Calculated properties

Within r²SCAN, MoSb2Se (space group P21/c) is found to have an incompressibility of 48 GPa.
Within r2SCAN+U, Na2Mn2Cl3F3 (space group R32) is found to have a calculated E_g of 4.4 eV.
KPuO2(NO3)3 (space group C2/c) was studied in r²SCAN, where its Pu magnetic moment equals 1.62 Bohr magnetons.
Within HSE06, MgZn4Co6O16 (space group Cm) is found to have a max abs(m) in Co atomic spheres of 1.09 Bohr magnetons and a max abs(m) in O atomic spheres of 0.31 Bohr magnetons.
CsMg4SbAs2 (space group P4/mmm) was studied in r2SCAN+rVV10, where its formation energy from the elements equals -0.7 eV atom⁻¹.
YScIr4 (space group F-43m) was studied in r²SCAN, where its mean Bader effective charge Q_B of Y equals 1.74 e, its mean Bader effective charge Q_B of Sc equals 1.66 e and its mean Bader effective charge Q_B of Ir equals -0.85 e.
Within r2SCAN+rVV10, C16H12Cl2CoN8 (space group P-1) is found to have an energy above the hull (EAH) of 307 meV/atom, a cohesive energy per atom of 5.03 eV atom⁻¹ and a crystal density of 1.73 g/cc.
NiRh2Se4 (space group C2/m) was studied in HSE06, where its m_h* in the heaviest direction equals 1.7 m_0, its DOS effective mass m*_DOS (holes) equals 1.2 m_0 and its VB effective density of states at 300 K equals 3.2e+19 cm^-3.
Nb2Fe3Ru (space group P63/mmc) was studied in r²SCAN, where its mean Bader effective charge Q_B of Nb equals 0.94 e, its mean Bader effective charge Q_B of Fe equals -0.22 e and its mean Bader effective charge Q_B of Ru equals -1.22 e.
Within r²SCAN, Ti6PtBi (space group Pm-3) is found to have a maximum integrated spin magnetization within an atomic sphere of 0.29 Bohr magnetons.
Within r²SCAN, Sc5Cu2 (space group C2/c) is found to have a mean Bader effective charge Q_B of Sc of 1.19 e and a mean Bader effective charge Q_B of Cu of -2.78 e.
BaAlSi5O2N7 (space group P1) was studied in r²SCAN, where its rate of change of the band gap with pressure equals 44.7 meV/GPa, its calculated slope of E_g versus the natural logarithm of volume equals -7.20 eV and its bulk modulus (K) equals 161 GPa.